DFT results

Task: estimate the transition-state theory on r²SCAN+rVV10 result for the reaction O-[C5H13O2Si]* + Mo(NtBu)2(NMe2)2 → O-Mo(NtBu)2(NMe2)* + [C5H13O2Si]NMe2 (Mo(NtBu)2(NMe2)2 = bis(tert-butylimido)bis(dimethylamido)molybdenum) at a full inhibitor layer of trimethoxy(propyl)silane (bound by Si(nPr)(OMe)3 + H* → SiC5H13O2* + CH4O; 2.8 per nm²), less one molecule per cell, on amorphous SiO2 with 4.1 OH per nm² (1.45 nm² cell, gas at 10 Pa) (remark: not checked against measurements; an unconfirmed saddle; one patch of a glass that a learned potential made; the separated products may be too high; the slab has a lower form; with estimated vibrations).
Answer: log10 of the net turnover frequency in s⁻¹ at 150 °C, neglecting competing reactions -22.7, log10 of the net turnover frequency in s⁻¹ at 250 °C, neglecting competing reactions -19.5 and log10 of the net turnover frequency in s⁻¹ at 350 °C, neglecting competing reactions -17.3

Task: estimate the transition-state theory on optB88-vdW//r²SCAN+rVV10 result for the reaction [C2H2O2]H* + RuO4 → [C2H2O2]ORuO2(OH)* at a full inhibitor layer of acetic acid (bound by AcOH + NH2* → C2H3O2* + NH3; 4.3 per nm²), less one molecule per cell, on amorphous Si₃N₄ surface with 4.3 NH₂ nm⁻² and 4.3 NH nm⁻² (at a gas pressure of 10 Pa, in a 1.16 nm² simulation cell) (remark: not checked against measurements; its edge-sharing tetrahedra may be unusually reactive; one patch of a glass that a learned potential made; the slab has a lower form; with estimated vibrations).
Answer: log10 of the net turnover frequency in s⁻¹ at 150 °C, neglecting competing reactions -6.6, log10 of the net turnover frequency in s⁻¹ at 250 °C, neglecting competing reactions -5.5 and log10 of the net turnover frequency in s⁻¹ at 350 °C, neglecting competing reactions -6.2

Q: What does transition-state theory on rev-vdW-DF2//r²SCAN+rVV10 give for the reaction O-[C6H11]* + MoO2Cl2 → O-MoOCl2(O[C6H11])* at a full inhibitor layer of 3-hexyne (bound by hexyne + H* → C6H11*; 2.5 per nm²) on amorphous HfO₂ with 6.7×10¹⁴ OH/cm² (at a gas pressure of 10 Pa, in a 1.19 nm² simulation cell) (remark: not checked against measurements; from a constrained structure, not a true saddle; one patch of a glass that a learned potential made; with estimated vibrations)?
A: The log10 of the net turnover frequency in s⁻¹ at 250 °C, neglecting competing reactions is -10.9, the log10 of the net turnover frequency in s⁻¹ at 400 °C, neglecting competing reactions is -8.7 and the log10 of the net turnover frequency in s⁻¹ at 550 °C, neglecting competing reactions is -7.8.

Task: estimate the transition-state theory on r²SCAN+rVV10 result for the reaction Ru(C6H6)(chd) → C12H13Ru* + H* (by C-H scission; Ru(C6H6)(chd) = (benzene)(1,3-cyclohexadiene)ruthenium) at a full inhibitor layer of acetic acid (bound by AcOH → C2H3O2* + ½ H2; 7.6 per nm²), less one molecule per cell, on clean (0001) facet of Ru (at a gas pressure of 10 Pa, in a 1.57 nm² simulation cell) (remark: not checked against measurements; assumes that the H is carried off; with estimated vibrations).
Answer: log10 of the net turnover frequency in s⁻¹ at 150 °C, neglecting competing reactions -20.0, log10 of the net turnover frequency in s⁻¹ at 250 °C, neglecting competing reactions -16.4 and log10 of the net turnover frequency in s⁻¹ at 350 °C, neglecting competing reactions -14.0

Task: estimate the transition-state theory on optB88-vdW//r²SCAN+rVV10 result for the reaction MoCl5 → MoCl4* + Cl* at a full inhibitor layer of 1,2-ethanedithiol (bound by ethanedithiol → C2H4* + 2 S* + H2; 2.0 per nm²), less one molecule per cell, on clean (110) facet of W (at a gas pressure of 10 Pa, in a 1.48 nm² simulation cell) (remark: not checked against measurements; the inhibitors move aside, over an unknown barrier; with estimated vibrations).
Answer: log10 of the net turnover frequency in s⁻¹ at 250 °C, neglecting competing reactions 4.1, log10 of the net turnover frequency in s⁻¹ at 400 °C, neglecting competing reactions 4.1 and log10 of the net turnover frequency in s⁻¹ at 550 °C, neglecting competing reactions 4.0

Task: estimate the transition-state theory on rev-vdW-DF2//r²SCAN+rVV10 result for the reaction MoO2Cl2 → MoO2Cl* + Cl* at a full inhibitor layer of 1-hexyne (bound by BuCCH → C6H9* + ½ H2; 5.9 per nm²), less one molecule per cell, on bare Mo(110) (1.54 nm² cell, gas at 10 Pa) (remark: not checked against measurements; from a constrained structure, not a true saddle; the rate leaves out the wait in a deeper state, so may be far too fast; the top may be a constrained point on the way into the layer; with estimated vibrations).
Answer: log10 of the net turnover frequency in s⁻¹ at 250 °C, neglecting competing reactions -2.8, log10 of the net turnover frequency in s⁻¹ at 400 °C, neglecting competing reactions -2.3 and log10 of the net turnover frequency in s⁻¹ at 550 °C, neglecting competing reactions -1.9

Q: What does transition-state theory on HSE06-D3(BJ)//r²SCAN+rVV10 give for the reaction O-H* + APTES → O-Si(OEt)2(C3H8N)* + EtOH (APTES = (3-aminopropyl)triethoxysilane) on amorphous Al₂O₃ with 7.2×10¹⁴ OH/cm² (at a gas pressure of 10 Pa, in a 1.11 nm² simulation cell) (remark: r2SCAN+rVV10 missed its lab check on sticking probabilities; crowded by its periodic images; one patch of a glass that a learned potential made; the slab has a lower form)?
A: The log10 of the net turnover frequency in s⁻¹ at 150 °C, neglecting competing reactions is -2.1, the log10 of the net turnover frequency in s⁻¹ at 250 °C, neglecting competing reactions is 0.6, the log10 of the net turnover frequency in s⁻¹ at 350 °C, neglecting competing reactions is 2.3 and the log10 of the net turnover frequency in s⁻¹ at 450 °C, neglecting competing reactions is 1.9.